Simulation summary

Interstitial P in TaN (P-62m) (P takes a site of N and pushes that atom out, under 1 bar of P2, if no compound forms) was studied in r2SCAN (remark: not checked against measurements; the small cell strains the interstitial, raising its energy), where its log10 of the phosphorus solubility (atoms per host atom) at 100 °C equals -57.5, its log10 of the phosphorus solubility (atoms per host atom) at 400 °C equals -34.1 and its log10 of the phosphorus solubility (atoms per host atom) at 800 °C equals -23.1. The P_i defect in W (Pm-3n) (under 1 bar of P2, if no compound forms) was studied in PBEsol on rescaled r2SCAN geometries (remark: not checked against measurements), where its log10 of the phosphorus solubility (atoms per host atom) at 100 °C equals -40.1, its log10 of the phosphorus solubility (atoms per host atom) at 400 °C equals -24.5 and its log10 of the phosphorus solubility (atoms per host atom) at 800 °C equals -17.2. Within r2SCAN, the P_i defect in Al (Fm-3m) (under 1 bar of P2, if no compound forms) (remark: not checked against measurements) is found to have a log10 of the phosphorus solubility (atoms per host atom) at 100 °C of -26.9, a log10 of the phosphorus solubility (atoms per host atom) at 400 °C of -16.6 and a log10 of the phosphorus solubility (atoms per host atom) at 800 °C of -11.7. Within RPBE on rescaled r2SCAN geometries, the P_i defect in Mo1 N1 (Pnma) (P takes a site of N and pushes that atom out, under 1 bar of P2, if no compound forms) (remark: not checked against measurements; the defect's cell may have distorted, which slightly raises its energy; the small cell strains the interstitial, raising its energy) is found to have a log10 of the phosphorus solubility (atoms per host atom) at 100 °C of -53.6, a log10 of the phosphorus solubility (atoms per host atom) at 400 °C of -32.0 and a log10 of the phosphorus solubility (atoms per host atom) at 800 °C of -21.9. The P_i defect in Al1 Rh1 (Pm-3m) (under 1 bar each of PH3 and H2, if no compound forms) was studied in r2SCAN+rVV10 on rescaled r2SCAN geometries (remark: not checked against measurements; the small cell strains the interstitial, raising its energy), where its log10 of the phosphorus solubility (atoms per host atom) at 100 °C equals -76.6, its log10 of the phosphorus solubility (atoms per host atom) at 400 °C equals -41.9 and its log10 of the phosphorus solubility (atoms per host atom) at 800 °C equals -25.7.